First-principles data

We ran r2SCAN meta-GGA on C3Cr6N (space group C2/m) (remark: metallic, and in good metals electrons carry most of the heat) and found that its B/G is 1.36, its longitudinal wave velocity is 7.55 km s⁻¹, its shear-wave speed c_s is 4.60 km s⁻¹, its average elastic wave velocity v_m is 5.08 km s⁻¹, its Debye characteristic temperature is 718 K and its minimal lattice thermal conductivity (k_min) is 2.1 W/m-K.
We ran r2SCAN meta-GGA on Zr3AsN (space group Cmcm) (remark: metallic, and in good metals electrons carry most of the heat) and found that its B/G is 1.77, its longitudinal wave velocity is 6.42 km s⁻¹, its shear-wave speed c_s is 3.65 km s⁻¹, its average elastic wave velocity v_m is 4.05 km s⁻¹, its Debye characteristic temperature is 472 K and its minimal lattice thermal conductivity (k_min) is 1.2 W/m-K.
When Cu7LaO12 (space group Im-3) is calculated with r2SCAN meta-GGA, the B/G is 2.11, the longitudinal wave velocity is 7.04 km s⁻¹, the shear-wave speed c_s is 3.79 km s⁻¹, the average elastic wave velocity v_m is 4.23 km s⁻¹, the Debye characteristic temperature is 591 K and the minimal lattice thermal conductivity (k_min) is 1.8 W/m-K.
We ran r2SCAN meta-GGA on O6Ru2Zn (space group P321) and found that its B/G is 2.05, its longitudinal wave velocity is 7.53 km s⁻¹, its shear-wave speed c_s is 4.10 km s⁻¹, its average elastic wave velocity v_m is 4.57 km s⁻¹, its Debye characteristic temperature is 627 K and its minimal lattice thermal conductivity (k_min) is 1.9 W/m-K.